Q: What does DFT (LDA) give for Mn₂AsBr (P3m1) (on the lattice of Mn2PBr)?
A: The net spin moment is 0.08 μB per atom.

Task: estimate the DFT-PBE result for TaTiGe₄ (F222).
Answer: cell volume per atom 16.3 A^3/atom

Q: What does r2SCAN+D3(BJ) give for antimony(III) telluride (R3̄m) (-2% biaxial strain in the (0001) plane)?
A: The elastic strain energy is 6.581 meV/atom and the average in-plane stress (tensile positive) is -1.634 GPa.

Q: What does SevenNet-l3i5 (machine-learned potential) give for Ti3NbO8 (Immm) (remark: without LO-TO splitting)?
A: The highest-frequency Γ mode without LO–TO splitting is 650 1/cm.

Q: What does CHGNet 0.3.0 (machine-learned potential) give for Bi₂RbCsF₈ (P2/m) (+1% biaxial strain in the (010) plane)?
A: The cell volume per atom is 19.8 A^3/atom.

Q: What does PET-OMAD-S (machine-learned potential) give for ordered Cd₀.₇₅Hg₀.₂₅Se (R3m)?
A: The cell volume per atom is 28.3 A^3/atom.

Q: What does MS2 give for SnSc₃B (Pm3̄m) (at 6 GPa)?
A: The calculated electronic band gap is 0.00 eV.

Q: What does DFT (r2SCAN) give for a 2D form of ZrWS₄ (+1% uniaxial strain in its plane, at right angles to a shortest lattice vector)?
A: The density of states within about 0.2 eV of the Fermi energy is 0.512 states/eV per atom.

Task: estimate the DFT-PBEsol result for VHfO₄ (P2₁/c) (-1.6% uniaxial strain along [010]).
Answer: density of states within about 0.4 eV of the Fermi energy 0.419 states/eV per atom, largest on-site spin moment 0.987 Bohr magnetons, elastic strain energy 1.340 meV/atom and σ_uniaxial (tensile > 0) -2.323 GPa

Q: What does DFT (r2SCAN) give for Al₂GaInS₅O (P1) (+1.5% biaxial strain in the (001) plane) (remark: doubtful)?
A: The reciprocal of the direction-averaged inverse hole effective mass is 1.038 m_0.

Task: estimate the RPBE result for Ir₃TiO₈ (Cmmm) (-2% uniaxial strain along [001]) (remark: doubtful: the average over energy may be far from the value at the Fermi level itself, and can even change the other way).
Answer: density of states within about 0.4 eV of the Fermi energy 0.410 states/eV per atom

Q: What does DFT (r2SCAN) give for AlBAs2 (I212121) (-2% uniaxial strain along [001])?
A: The maximum first-shell bond length around arsenic is 2.138 Å and the average transverse strain is 0.560 %.

Q: What does optB88-vdW give for Ti2PtPdSi4 (Pm) (+2% uniaxial strain along [010])?
A: The density of states within about 0.2 eV of the Fermi energy is 0.432 states/eV per atom.

Q: What does PET-OMAD-S (machine-learned potential) give for α-germanium telluride (R3m) (+2.25% biaxial strain in the (0001) plane) (remark: without LO-TO splitting)?
A: The highest-frequency Γ mode without LO–TO splitting is 92 1/cm.
Measurements on unstrained GeTe (rhombohedral, R3m) find a highest zone-centre phonon of 122 cm⁻¹ (A1 mode, Raman).

Q: What does DFT (LDA) give for ordered Ge₀.₁₂₅Si₀.₈₇₅ (R3) (-4.5% biaxial strain in the (0001) plane)?
A: The density of states within about 0.2 eV of the Fermi energy is 0.174 states/eV per atom.

Task: estimate the AM05 result for ordered W₀.₁₂₅Mo₀.₈₇₅N (P3m1) (-1.5% biaxial strain in the (0001) plane).
Answer: calculated electronic band gap 0.00 eV

Q: What does WC give for ordered Ba₀.₅Sr₀.₅Au₅ (P6/mmm) (+0.8% uniaxial strain along [0001])?
A: The density of states within about 0.4 eV of the Fermi energy is 0.350 states/eV per atom.

Q: What does PET-MAD-S 1.6 (machine-learned potential) give for Li2TiWO6 (P4/m)?
A: The B0 is 152 GPa.

Task: estimate the PET-OMAD-S (machine-learned potential) result for Ge₂SiN₄ (I4̄2d) (-0.75% biaxial strain in the (100) plane).
Answer: elastic strain energy 1.115 meV/atom and average in-plane stress (tensile positive) -2.135 GPa

Task: estimate the DFT-PBE result for greenockite (cadmium sulphide) (at 4 GPa) (remark: doubtful).
Answer: one-third of the trace of the high-frequency dielectric tensor 6.043 and polarization-averaged long-wavelength refractive index 2.458
In the lab, CdS (P63mc) at ambient pressure shows an electronic permittivity of 5.26 and a refractive index of 2.34 (single crystal, typical approximate value).

Q: What does MACE-MPA-0 (machine-learned potential) give for In₄Cu₃Au (P3m1)?
A: The E_form is 0.11 eV per atom.

Q: What does hybrid DFT (HSE06) give for TiSnBa₂O₆ (P4mm) (started as P4mm)?
A: The calculated minimum direct band gap is 4.628 eV.

Task: estimate the HSE06@PBE result for ordered CdSe₀.₅Te₀.₅ (F4̄3m).
Answer: calculated electronic band gap 0.94 eV

Q: What does DFT-PBE give for Mo₅W (P4/mmm) (-0.8% uniaxial strain along [001])?
A: The density of states within about 0.2 eV of the Fermi energy is 0.552 states/eV per atom.